HSE06 on r2SCAN geometries run on an extra Ta atom in hydrogenated amorphous silicon carbonitride (SiCN:H) with 39% H, Fermi level at mid-gap (remark: not checked against measurements; the glass is a bond-switching model; no lower charge was tried) finished: stable charge state q = 1 e
r2SCAN with HSE06 band edges run on MgZn3Se4 in P-43m, La on Zn's site, an ordered alloy (remark: this method missed its lab check) finished: most positive thermodynamically stable charge state = 1 e, lowest thermodynamically stable charge state = 0.00 e
LAK on r2SCAN geometries run on a-GaZnO (Ga:Zn = 1:2), O atom (bonded to 1 Ga and 3 Zn; 3.21 Å from the defect) at an O vacancy holding one H (charge +1; as H on metal; the missing O was bonded to 1 Ga and 2 Zn; nearest metals Ga at 1.8 Å, Zn at 1.9 Å, Zn at 2.4 Å, Zn at 3.3 Å and Zn at 3.4 Å) (remark: such values missed their lab check; a learned potential made the glass) finished: ¹⁷O quadrupolar coupling constant C_Q = -1.87 MHz
HSE06 run on zircon-type ZrSiO₄, aluminum–nitrogen defect pair (Al_{Si}–N_{O}), charge +3, spin 1/2, about C1 symmetry, nucleus: O with 1 N at 1.16 Å and 2 Zr at 2.44 to 2.65 Å, 1.16 Å from the atom with the most spin finished: atomic p spin population ρp (PAW sphere) = 0.161 electrons
r2SCAN+rVV10 run on bare anatase TiO₂(101) surface, etch step *Ti + *OH + HCl(g) → *Ti-Cl + H2O(g) (HCl turning OH into H2O; once the site has reacted with 1 HCl), 1.16 nm² cell (remark: not checked against measurements; a higher saddle may lie on the way; the barrier may be largely the molecule's release from another site) finished: overall activation energy with desorption included, taken as the largest climb from any state to a later one = 0.80 eV
r2SCAN on r2SCAN+rVV10 geometries run on silanol-terminated SiO₂ (α-cristobalite, (101) face) with 4.9 single ≡Si–OH sites per nm², C atom (in CH3F4W; bonded to 3 H and W) of the adsorbed product of the step O-WF5* + AlMe3 → O-WMeF4* + AlMe2F (earlier: WF6 binds at O-H and loses F as HF), coverage 0.61 per nm² (remark: the product may have lower forms) finished: Bader atomic charge q(C) in the electronic ground state = -0.43 e, final-state Bader charge of C, including the core-hole charge = -1.21 e, core-hole-induced increase in the adsorbate's Bader electron count (overestimates CT) = 0.14
TASK on r2SCAN+rVV10 geometries run on a shorted capacitor of polar (Pca21) Hf0.5Zr0.5O2 (001) between Mo(110) electrodes, 8 cation planes thick, ordered alloy, bcc Mo strained to fit the film, abrupt single-domain model, polarization counted from cubic fluorite, with Sc in place of all the outermost cations and 1/2 O removed for each outermost cation at its top interface (remark: not checked against measurements; such voltages were far off in lab checks, mostly with the wrong sign) finished: internal bias voltage at zero displacement field (top minus bottom electron barrier height) = 0.20 V
r2SCAN ΔSCF on r2SCAN+rVV10 geometries run on uncovered (111) face of aluminum, Cl atom (bonded to Al of the surface; one of 2 alike) of the adsorbed product of the step SiH2Cl* → SiH2* + Cl* (earlier: SiH2Cl2 dissociates at its bond to Cl), coverage 0.91 per nm² (remark: not checked against measurements; the product may have lower forms) finished: Cl 2p3/2 BE shift (after adding the work function of the surface without adsorbates, reference: Cl attached to Si in SiH₂Cl₂ vapor) = -4.31 eV, Cl 2p3/2 BE shift, initial-state part (adsorbate-free surface WF added, reference: Cl bonded to Si in gas-phase SiH₂Cl₂) = -1.46 eV, Cl 2p3/2 BE shift due to final-state effects, referenced to Cl bound to Si in SiH₂Cl₂ vapor (WF of the adsorbate-free surface added to the BE) = -2.85 eV
G0W0@ωB97X-D3(BJ)//ωB97X-D3(BJ) run on gaseous NiCl2(PH3), name: dichloro(phosphine)nickel (remark: not checked against measurements) finished: negative of the energy of occupied level 25 relative to vacuum, counted from the highest, degenerate levels grouped = 22.8 eV, negative of the energy of occupied level 26 relative to vacuum, counted from the highest, degenerate levels grouped = 23.9 eV
r2SCAN ΔSCF run on a-GaZnO (Ga:Zn = 1:5), Zn atom (neighbours O at 1.92, 1.96 and 1.99 Å; H at 1.61 Å; nearest metal Zn at 2.84 Å; 1.61 Å from the defect) at an O vacancy holding two H (charge 0; as two H on metals; the missing O was bonded to 4 Zn; nearest metals Zn at 1.6 Å, Zn at 2.1 Å, Zn at 2.1 Å, Zn at 2.7 Å and Zn at 3.5 Å) (remark: not checked against measurements; a learned potential made the glass; includes a lasting rearrangement of the glass) finished: zinc 2p core-level binding energy minus its mean value in the film without defects = 0.06 eV
DD-PBE0 on HSE06 geometries run on alpha-Al₂O₃ in R3̄c, No. 167, molybdenum-for-aluminum substitution, charge -1, spin 1, about C3 symmetry, nucleus: Al with 6 O at 1.85 to 2.00 Å, 3.57 Å from the atom with the most spin, mean of 3 alike (remark: the isotropic part lacks core polarization) finished: isotropic hyperfine parameter a for ²⁷Al = 5.72 MHz, ²⁷Al anisotropic hyperfine constant b (A∥ = a + 2b) = 0.66 MHz
collision-limit rate theory on PW6B95-D3(BJ)//ωB97X-D3(BJ) run on the gas-phase ligand exchange Ga(C2H5)(CH3)2 + Al(CH3)3 → Ga(CH3)3 + Al(C2H5)(CH3)2 (remark: not checked against measurements; no saddle was found, and the real rate may be far lower) finished: log10 of an upper bound on the high-pressure-limit rate coefficient in cm³ molecule⁻¹ s⁻¹ at 100 °C = -10.1, log10 of an upper bound on the high-pressure-limit rate coefficient in cm³ molecule⁻¹ s⁻¹ at 200 °C = -10.0, log10 of an upper bound on the high-pressure-limit rate coefficient in cm³ molecule⁻¹ s⁻¹ at 300 °C = -9.9, log10 of an upper bound on the high-pressure-limit rate coefficient in cm³ molecule⁻¹ s⁻¹ at 400 °C = -9.8
HSE06-D3(BJ)//r2SCAN+rVV10 run on (0001) surface of β-Si₃N₄ covered with 6.0 F/nm² and 6.0 NH/nm², ligand transfer F* + GeCl4 → Cl* + GeFCl3, which hands Cl to a top Si atom (originally bonded to 3 N and 1 F), 1.50 nm² cell (remark: not checked against measurements) finished: E_ads before reaction (negative = bound) = -0.48 eV, reaction energy from the separated reactants to the separated products = 0.66 eV, final-state energy before desorption, relative to the separated reactants = 0.13 eV, ΔE_des of the gaseous product = 0.52 eV
rev-vdW-DF2 run on the reaction Al(CH3)I2* → AlI2* + CH3* on Al/Cu-terminated η2-CuAl(001) (axes b < c < a) finished: stretched Al-C bond length in the TS geometry (bond breaking) = 2.87 Å, magnitude of the imaginary vibrational wavenumber at the saddle point, slab kept rigid = 43 cm-1, net charge on the adsorbate at the saddle point (Bader partitioning) = -0.54 e, ZPVE correction to the forward barrier height = -0.02 eV
LDA run on vertically stacked bilayer of SnSSe over ZrSe₂ (SnSSe ordered Se-Sn-S from below) in AbC BcA stacking, sites lettered from the bottom, anions in capitals, strained to a common lattice (remark: not checked against measurements; rough, as the gap is nearly or fully closed) finished: relative stacking energy (AbC AbC taken as zero) = 28.79 meV per unit cell, distance from the top atomic plane of the lower layer to the bottom atomic plane of the upper layer = 2.947 Å, out-of-plane potential difference (top minus bottom, in vacuum) = -401.5 mV, rigid-layer shear mode frequency = 12.3 cm-1, ω_LBM (rigid layers) = 33.0 cm-1
RPBE//rev-vdW-DF2 run on the reaction SiH2Cl2* → SiH2Cl* + Cl* on Si-terminated CoSi2(111) precovered with 4.0 (Cp) per nm², 1.49 nm² cell (remark: the layer has a lower arrangement that the search missed; the barrier may be too low, as DFT didn't follow the whole path; the reactant is unbound in this method, so this means little) finished: forward activation barrier from the adsorbed reactant = 2.27 eV
r2SCAN+rVV10 run on hydroxylated (1̄11)-oriented monoclinic HfO₂ surface with 2.3 × 10¹⁴ terminal and 2.3 × 10¹⁴ bridging OH per cm², band of the bend of OH bonded to two Hf (the 3rd highest in wavenumber of 5 such; 2 modes per cell) at the reacting site before the step O-H* + RuCp2 → O-Ru(C5H5)* + CpH, 1.3 nm² cell (remark: not checked against measurements) finished: per-cell infrared absorption intensity for light polarized normal to the surface = 7.5 km/mol
LAK on r2SCAN geometries run on amorphous Ga₂O₃ (a-Ga₂O₃), O atom (neighbours Ga at 1.78 Å (which has 4 O), Ga at 1.86 Å (4 O), Ga at 2.10 Å (5 O); 2.37 Å from the defect) at an O vacancy holding one H (charge +1; as H on metal; the missing O was bonded to 3 Ga; nearest metals Ga at 1.9 Å, Ga at 2.2 Å, Ga at 2.2 Å, Ga at 3.2 Å and Ga at 3.4 Å) (remark: such values missed their lab check; a learned potential made the glass) finished: ¹⁷O quadrupolar coupling constant C_Q = 5.24 MHz, EFG asymmetry parameter η = 0.64
RPBE//r2SCAN+rVV10 run on molybdenum (211) surface, bare before adsorption, with 16.5 × 10¹⁴ Br atoms/cm² adsorbed, reaction HBr(g) → Br(surface) + 1/2 H2(g), 0.97 nm² cell (remark: r2SCAN+rVV10 missed its lab check; a rebuilt layer, which a real surface needn't reach; r2SCAN+rVV10's magnetism here may be an artefact) finished: mean differential reaction energy over the range from zero to this coverage = -0.56 eV
HSE06 run on a regular Si-Si bond with added Cl near the interface of SiO2 on Si(001) (model 3), 1.6 Å into the Si from interface 1 (remark: one site in one model; the passivant doesn't stay bonded at the defect; its depth differs with its charge; not checked against measurements) finished: Cl detachment energy to a free atom (electron chemical potential at the Si conduction band bottom, positive if bound) = 1.79 eV
G0W0@ωB97X-D3(BJ)//ωB97X-D3(BJ) run on gaseous [GaF3]2, name: gallium trifluoride dimer (remark: not checked against measurements) finished: negative of the energy of occupied level 14 relative to vacuum, counted from the highest, degenerate levels grouped = 38.7 eV
r2SCAN on HSE06 geometries run on rutile GeO₂ in P4₂/mnm, No. 136, nickel-for-germanium substitution, charge -1, spin 1/2, about D2h symmetry, nucleus: Ge with 6 O at 1.85 to 1.92 Å, 2.84 Å from the atom with the most spin, mean of 2 alike (remark: the isotropic part lacks core polarization) finished: isotropic component of the germanium-73 hyperfine tensor = 0.42 MHz, uniaxial part (A∥ − A_iso)/2 of the Ge-73 hyperfine tensor = -0.13 MHz
r²SCAN run on thallium-doped InSb (F-43m) with a dopant concentration of 4.5×10²⁰ atoms/cm³ (3.12% of the indium replaced), periodic array of neutral dopants, at the undoped r2SCAN+rVV10 lattice, no spin-orbit coupling (remark: not checked against measurements) finished: v_doped/v_undoped (conduction band velocity, supercell folding corrected, at the filling level for one electron per dopant) = 1, unfolded conduction band (CB) weight at the Fermi level for an electron density equal to the dopant density = 97 %, Tl contribution to the conduction band at the energy reached by filling it with one electron per dopant = 4.4 %, wavefunction weight of the undoped conduction band on the replaced atom, at the nominal Fermi level for one electron per impurity atom = 1.7 %
r²SCAN run on cubic Y₂O₃, nitrogen–silicon defect pair (N_{O}–Si_{Y}), charge +3, C1 symmetry, local vibrational mode: the 3rd highest of 5 finished: kinetic energy distribution (KED) fraction for the Si atom in the defect = 0.41, fractional contribution to the kinetic energy of the mode from one oxygen atom located 1.66 Å from the defect silicon = 0.33, fractional contribution to the kinetic energy of the mode from one oxygen atom located 1.65 Å from the defect silicon = 0.14, fractional contribution to the kinetic energy of the mode from one oxygen atom located 1.64 Å from the defect silicon = 0.07, kinetic energy distribution (KED) fraction for the N atom in the defect = 0.02, angle between ⟨100⟩ and the displacement of the defect Si atom = 26 °